Calculated properties

The reaction Hacac → acac* + H* (by O-H scission, opening one of the surface's Si-O bonds; Hacac = acetylacetone (enol)) on amorphous SiO2 surface with an OH density of 4.1 nm⁻² (1.45 nm² supercell, gas pressure 10 Pa) was studied in transition-state theory on r²SCAN+rVV10 (remark: this method missed its lab check on sticking probabilities; one patch of a glass that a learned potential made; the slab has a lower form; with estimated vibrations), where its kB T² d ln k/dT for the reaction from the adsorbed state at 250 °C equals 1.34 eV, its log10 of the forward prefactor in s⁻¹ at 250 °C, with the adsorbed state as the initial state equals 12.0, its log k (base 10, k in s⁻¹) for the surface reaction from the adsorbed state at 250 °C equals -0.9, its log10 kr (reverse reaction, kr in s⁻¹) at 250 °C equals 1.4 and its log10(r_fwd / s⁻¹) per site at 250 °C, reverse reaction neglected equals -4.4.
The reaction N-H* + HfCp(NMe2)3 → N-Hf(C5H5)(NMe2)2* + HNMe2 (HfCp(NMe2)3 = (cyclopentadienyl)tris(dimethylamido)hafnium) at a full inhibitor layer of benzotriazole (bound by benzotriazole + NH2* → C6H4N3* + NH3; 3.4 per nm²), less one molecule per cell, on amorphous Si3N4 with 4.3 NH2 and 4.3 NH per nm² (1.16 nm² cell, gas at 10 Pa) was studied in transition-state theory on rev-vdW-DF2//r²SCAN+rVV10 (remark: not checked against measurements; its edge-sharing tetrahedra may be unusually reactive; one patch of a glass that a learned potential made; the slab has a lower form; with estimated vibrations), where its kB T² d ln k/dT for the reaction from the adsorbed state at 250 °C equals 1.78 eV, its log k (base 10, k in s⁻¹) for the surface reaction from the adsorbed state at 250 °C equals -8.1, its log10 kr (reverse reaction, kr in s⁻¹) at 250 °C equals 10.6 and its log10 of the reactive sticking probability at 250 °C equals -20.5.